When tin on the silicon sublattice at the C-core 90° Shockley partial dislocation in cubic SiC [F-43m, No. 216] (Burgers vector 1/6⟨112⟩, line along ⟨110⟩, glide plane (111), core structure: glide set, with the double-period reconstruction, one defect per 12.3 Å of line) is calculated with dielectric-dependent r2SCAN hybrid on r2SCAN geometries (remark: the same calculation in r2SCAN missed its lab check in Si), the binding energy to the dislocation in charge state 0 (positive = attractive) is 1.03 eV. We ran dielectric-dependent r2SCAN hybrid on r2SCAN geometries on P substituting for As at the As-core Lomer edge dislocation in cubic GaAs [F-43m, No. 216] (Burgers vector 1/2⟨110⟩, line along ⟨110⟩, glide plane (001), core structure: 5/7 ring, one defect per 16.0 Å of line) (remark: the same calculation in r2SCAN missed its lab check in Si; the crystal between the cell's cores is strongly sheared) and found that its binding energy to the dislocation in charge state 0 (positive = attractive) is 0.31 eV. We ran dielectric-dependent r2SCAN hybrid on r2SCAN geometries on Pd interstitial at the perfect screw (0°) dislocation in cubic Si [Fd-3m, No. 227] (Burgers vector 1/2⟨110⟩, line along ⟨110⟩, core structure: glide set, reconstructed with a double period, one defect per 15.4 Å of line) (remark: the same calculation in r2SCAN missed its lab check) and found that its binding energy to the dislocation in charge state 0 (positive = attractive) is 1.16 eV. When palladium interstitial at the Lomer edge dislocation in cubic Ge [Fd-3m, No. 227] (Burgers vector 1/2⟨110⟩, line along ⟨110⟩, glide plane (001), core structure: 5/7 ring, one defect per 16.1 Å of line) is calculated with DFT (r2SCAN) (remark: this method missed its lab check in Si; the clean dislocation would itself be charged; the crystal between the cell's cores is strongly sheared), the binding energy to the dislocation in charge state 0 (positive = attractive) is 1.06 eV. We ran r2SCAN on PBEsol geometries on Bi on Rh's site at the 1/2⟨110⟩ edge dislocation in Rh [Fm-3m] (Burgers vector 1/2⟨110⟩, line along ⟨112⟩, glide plane (111), one defect per 9.3 Å of line) (remark: this method missed its lab check in other metals) and found that its E<sub>b</sub> to the dislocation, positive if attractive is 1.01 eV. When In_Al at the perfect basal screw dislocation in hexagonal AlN [P6<sub>3</sub>mc, No. 186] (Burgers vector 1/3⟨11-20⟩, line along ⟨11-20⟩, core structure: shuffle set, in the middle of a six-membered ring, one defect per 12.4 Å of line) is calculated with DFT (r2SCAN) (remark: this method missed its lab check in Si), the dislocation binding energy for a Fermi level 0.28 eV above the valence band maximum, positive if attractive is 1.10 eV and the dislocation binding energy for a Fermi level 4.6 eV above the valence band maximum, positive if attractive is 2.07 eV. When Cu interstitial at the perfect screw (0°) dislocation in cubic InP [F-43m, No. 216] (Burgers vector 1/2⟨110⟩, line along ⟨110⟩, core structure: glide set, reconstructed with a double period, one defect per 16.7 Å of line) is calculated with HSE06 on r2SCAN geometries (remark: the same calculation in r2SCAN missed its lab check in Si; the core shifts or is rebuilt, so it depends on the defects' spacing), the dislocation binding energy for a Fermi level 0.55 eV above the valence band maximum, positive if attractive is 0.87 eV and the dislocation binding energy for a Fermi level 1.25 eV above the valence band maximum, positive if attractive is 1.21 eV. When S_i at the pure edge dislocation, b = (1/2)⟨110⟩, in cubic Pd [Fm-3m, No. 225] (Burgers vector b = 1/2⟨110⟩, ξ = ⟨112⟩, glide on (111), linear defect density of 1 per 9.5 Å) is calculated with RPBE on PBEsol geometries (remark: the same calculation in r2SCAN missed its lab check in other metals), the E<sub>b</sub> to the dislocation, positive if attractive is 1.08 eV. We ran HSE06 on r2SCAN geometries on V_C at the Lomer dislocation core in cubic C [Fd-3m, No. 227] (Burgers vector 1/2⟨110⟩, line along ⟨110⟩, glide plane (001), core structure: 5/7 ring, one defect per 10.1 Å of line) (remark: the same calculation in r2SCAN missed its lab check in Si; the crystal between the cell's cores is strongly sheared) and found that its binding energy to the dislocation in charge state -1 (positive = attractive) is 2.48 eV, its binding energy to the dislocation in charge state +1 (positive = attractive) is 2.23 eV, its binding energy to the dislocation in charge state 0 (positive = attractive) is 2.48 eV and its binding energy to the dislocation in charge state -2 (positive = attractive) is 3.65 eV. When Ir on Ta's site at the 1/2⟨111⟩ edge dislocation in Ta [Im-3m] (Burgers vector 1/2⟨111⟩, line along ⟨112⟩, glide plane (110), one defect per 8.0 Å of line) is calculated with RPBE on PBEsol geometries (remark: the same calculation in r2SCAN missed its lab check), the E<sub>b</sub> to the dislocation, positive if attractive is 0.23 eV. When Mg_Ag at the 1/2⟨110⟩ edge dislocation in cubic Ag [Fm-3m, No. 225] (Burgers vector b = 1/2⟨110⟩, ξ = ⟨112⟩, glide on (111), linear defect density of 1 per 9.9 Å) is calculated with r2SCAN on PBEsol geometries (remark: this method missed its lab check), the E<sub>b</sub> to the dislocation, positive if attractive is 0.05 eV. We ran HSE06 on r2SCAN geometries on carbon on the arsenic sublattice at the B-core 30° Shockley partial dislocation in cubic BAs [F-43m, No. 216] (Burgers vector 1/6⟨112⟩, line along ⟨110⟩, glide plane (111), core structure: glide set, with its core atoms paired along the line, one defect per 13.5 Å of line) (remark: the same calculation in r2SCAN missed its lab check in Si; includes the potential of a charged line, which depends on the cell) and found that its binding energy to the dislocation in charge state -1 (positive = attractive) is 0.41 eV.